Simulation summary

Crystal & System & Theory & Remark & E_rel with respect to N_ads [eV] \\
\hline
subsurface N interstitial at the Al-terminated NiAl(100) surface & 1.5 N atoms/nm², most stable site up to 2.15 Å deep & rev-vdW-DF2 & this method missed its lab check on pure metals & 1.95 \\
subsurface N interstitial at the Al-terminated Al3Ti(110) surface & the most weakly bound atom of an adsorbed layer of 5.7 N atoms/nm² (4 per cell), with the others left on the surface, most stable site up to 2.15 Å deep & BEEF-vdW on rescaled rev-vdW-DF2 geometries & the same calculation in rev-vdW-DF2 missed its lab check on pure metals & 0.15 \\
nitrogen interstitial in the subsurface region of Ru(10-11) & the most weakly bound atom of an adsorbed layer of 4.5 N atoms/nm² (3 per cell), with the others left on the surface, most stable site 2.15 to 4.3 Å deep & rev-vdW-DF2 & this method missed its lab check on pure metals & 2.39 \\
nitrogen interstitial in the subsurface region of Cu(111) & the most weakly bound atom of an adsorbed layer of 9.9 N atoms/nm² (5 per cell), with the others left on the surface, most stable site 2.15 to 4.3 Å deep & RPBE on rescaled rev-vdW-DF2 geometries & the same calculation in rev-vdW-DF2 missed its lab check on pure metals; the layer reconstructs the surface, and other reconstructions may be lower; metastable, as a structure with two adatoms bonded lies lower; reference state: metastable, as a structure with two adatoms bonded lies lower & -0.83 \\
subsurface interstitial N under the Si/Ti-terminated C54-TiSi2(131) surface & axes a < b < c, the most weakly bound atom of an adsorbed layer of 9.5 N atoms/nm² (7 per cell), with the others left on the surface, most stable site 2.15 to 4.3 Å deep & BEEF-vdW on rescaled rev-vdW-DF2 geometries & the same calculation in rev-vdW-DF2 missed its lab check on pure metals; the layer reconstructs the surface, and other reconstructions may be lower & 1.73 \\
subsurface N interstitial at the Si-terminated NbSi2(10-12) surface & the most weakly bound atom of an adsorbed layer of 9.8 N atoms/nm² (10 per cell), with the others left on the surface, most stable site 2.15 to 4.3 Å deep & rev-vdW-DF2 & this method missed its lab check on pure metals; the layer reconstructs the surface, and other reconstructions may be lower & 0.82 \\